{"formula": "Ta₂Si", "sg": "I4/mcm", "case": "uniaxial strain ε = +0.8% along [100]", "xc": "r2SCAN", "density of electronic states g(E) within roughly 0.2 eV on either side of the Fermi level [states/eV per atom]": 0.499, "E_strained − E_unstrained [meV per atom]": 0.769, "stress along the uniaxial loading direction (positive for tension) [GPa]": 2.008}
{"formula": "TaLi₅Zn₄", "sg": "P4/mmm", "xc": "HSE06", "remark": "doubtful", "density of electronic states g(E) within roughly 0.2 eV on either side of the Fermi level [states/eV per atom]": 0.403}
{"formula": "ZrCo5", "sg": "F-43m", "xc": "LDA", "density of electronic states g(E) within roughly 0.2 eV on either side of the Fermi level [states/eV per atom]": 1.398, "spin polarisation of the electronic states near the Fermi level [%]": -67.99, "maximum site-projected spin moment [μ_B]": 1.632}
{"formula": "Hf₃Zr₃CoBi₂", "sg": "P6̄2m", "case": "-0.5% (0001) biaxial strain", "xc": "PBEsol", "density of electronic states g(E) within roughly 0.2 eV on either side of the Fermi level [states/eV per atom]": 0.767, "E_strained − E_unstrained [meV per atom]": 0.848, "mean in-plane stress σ∥ (positive = tensile) [GPa]": -1.108}
{"formula": "AgAl₅", "sg": "P4/mmm", "xc": "PBEsol", "density of electronic states g(E) within roughly 0.2 eV on either side of the Fermi level [states/eV per atom]": 0.363}
{"formula": "ordered Sn₂.₅Si₀.₅C₂", "sg": "Cm", "xc": "optB88-vdW", "density of electronic states g(E) within roughly 0.2 eV on either side of the Fermi level [states/eV per atom]": 0.134}
{"formula": "Rh₃Pt₄", "sg": "Immm", "case": "pressure: 8 GPa", "xc": "r2SCAN", "density of electronic states g(E) within roughly 0.2 eV on either side of the Fermi level [states/eV per atom]": 1.655}
{"formula": "Hf₃AlN", "sg": "Cmcm", "xc": "r2SCAN+SOC", "density of electronic states g(E) within roughly 0.2 eV on either side of the Fermi level [states/eV per atom]": 0.456}
{"formula": "NbW₇", "sg": "P4/mmm", "case": "uniaxial strain ε = +1.2% along [110]", "xc": "LDA", "density of electronic states g(E) within roughly 0.2 eV on either side of the Fermi level [states/eV per atom]": 0.381}
{"formula": "Ca₈Ir", "sg": "Fm3̄m", "xc": "SG4", "remark": "doubtful", "density of electronic states g(E) within roughly 0.2 eV on either side of the Fermi level [states/eV per atom]": 0.714}
{"formula": "ZrMo₂SiC₄", "sg": "P3m1", "case": "+0.5% (112̄0) biaxial strain", "xc": "HSE06", "density of electronic states g(E) within roughly 0.2 eV on either side of the Fermi level [states/eV per atom]": 0.234}
{"formula": "MgPd₄Cu₄", "sg": "I4/mmm", "xc": "PBEsol", "density of electronic states g(E) within roughly 0.2 eV on either side of the Fermi level [states/eV per atom]": 0.365}
{"formula": "Pt2Ni3Al5", "sg": "P4/mmm", "xc": "LDA", "density of electronic states g(E) within roughly 0.2 eV on either side of the Fermi level [states/eV per atom]": 0.383}
{"formula": "NbV4Ir", "sg": "F-43m", "case": "on the lattice of NbV4Co", "xc": "optPBE-vdW", "density of electronic states g(E) within roughly 0.2 eV on either side of the Fermi level [states/eV per atom]": 1.325}
{"formula": "PbTiSe₃", "sg": "Pm3̄m", "xc": "r2SCAN", "density of electronic states g(E) within roughly 0.2 eV on either side of the Fermi level [states/eV per atom]": 0.388}
{"formula": "WRu5Al4", "sg": "P4/mmm", "xc": "PBEsol", "density of electronic states g(E) within roughly 0.2 eV on either side of the Fermi level [states/eV per atom]": 0.728, "GH [GPa]": 111.8, "VRH-averaged elastic modulus E [GPa]": 289.4, "C11 [GPa]": 338.9, "C12 [GPa]": 167.7, "C13 [GPa]": 186.7}